Calculated properties

| formula | space group | system | method | V/N [Å3/atom] |
|---|---|---|---|---|
| NiPtCu8 | P4/m | - | PBEsol | 11.6 |
| Sn3Ge2Si | No. 156 | - | GFN1-xTB (tight binding) | 28.0 |
| PtSnTe3S | No. 156 | +0.5% uniaxial deformation along [11-20] | r2SCAN+rVV10 | 26.3 |
| Li2MgSnSe4 | No. 10 | - | PBEsol | 20.4 |
| HgMgSe2 | Pmc21 | - | PBEsol | 27.4 |
| Ga5Al2P3Sb4 | R3m | -3% biaxial strain in the (0001) plane | PET-OMAD-S (machine-learned potential) | 23.8 |
| TiPd7 | No. 139 | (100) biaxial strain, ε = +2.4% | PET-OMAD-S (machine-learned potential) | 14.7 |
| Ca3Sc2O7 | No. 139 | - | optPBE-vdW | 13.9 |